With r2SCAN+SOC, we obtain for Zr substituting for Ta in Ta2PdS6 [C2/m] (1 in 6) a near-Fermi-level density of states (DOS, window half-width ≈ 0.4 eV) of 0.204 states/eV per atom.

With HISS, we obtain for SrIr4Ga2Ge4 [I-42m] a computed Eg of 0.44 eV.

Calculations on the (110) facet of Ni3Cu [P4/mmm] (5.2 Å slab) with MEAM (force field) yield a surface formation energy of 1.75 J m-2.

With r²SCAN, we obtain for a neutral Pd vacancy (site 2 of 5) in Pd14InSb [P4/mmm] (32-atom cell, from the pure elements) a ΔEf of 1.27 eV.

With PBEsol, we obtain for the (100) facet of InGaAs2 [P-4m2] (18.7 Å slab) an IP of 4.78 eV.

With PBEsol+SOC, we obtain for a Nb_Cd center in zincblende CdTe (Nb doping level: 12.5%) a total magnetic moment per cell of 2.924 μB, a maximum site-projected spin moment of 1.716 μB and a maximum magnitude of the site-projected orbital moment of 0.046 μB.

With PBEsol, we obtain for a neutral v_Sb center in Ba3NiSb2O9 [P-3m1] (30-atom supercell, referenced to the pure elements) (remark: doubtful) a ΔEf of 6.94 eV.

With GAM, we obtain for the (111) surface of Hf3Si [Pm-3m] (12.2 Å film) a computed Eg of 0.00 eV.

With r2SCAN+D3(BJ)-ATM+SOC, we obtain for a neutral W_Ru center (next to 2 Mo, 8 Ru and 2 W) in WMo3Ru12 [P-6m2] (48-atom host supercell) a near-Fermi-level density of states (DOS, window half-width ≈ 0.4 eV) of 0.922 states/eV per atom.

Calculations on InAl3P3Sb [R3m] with HSE06 yield a computed min. direct gap of 1.330 eV.

With SevenNet-0 (machine-learned potential), we obtain for Sc6AsS5 [C2/m] a Voigt–Reuss–Hill shear modulus of 30.00 GPa, a polycrystalline Young's modulus (Hill) of 80.10 GPa, a VRH Poisson's ratio of 0.335, a vL (polycrystal) of 5.632 km/s, a vt (polycrystal) of 2.805 km/s and a ΘD (elastic) of 355.4 K.

Calculations on the (11-20) facet of Y4SeS2 [R-3m] (3.8 Å slab) with PBEsol yield a surface formation energy of 1.14 J m-2.

Calculations on In2CrAlO6 [R3] with LDA yield a conduction-band effective mass of 0.35 mₑ.

Calculations on MnFe2Pt4Ni4 [Immm] with SevenNet-0 (machine-learned potential) yield a ΘD (elastic) of 253.8 K.

Calculations on an In_Au center (14-fold site) in Ca3Au4Sn [R-3m] (1 out of 16) with LDA (remark: doubtful: it includes the strain energy of another functional's geometry) yield a substitution energy E_sub of 0.71 eV.

Calculations on the (010) surface of AgCuAu2Sn2 [Cmme] (6.6 Å film) with HSE06 (remark: doubtful) yield a near-Fermi-level density of states (DOS, window half-width ≈ 0.2 eV) of 0.244 states/eV per atom.